DFT results

Crystal, Space group, Theory, Remark, Orientationally averaged effective hole mass (harmonic average) [m_0]
Ra2Ba4As3I3, #2, GGA-PBEsol, doubtful, 1.290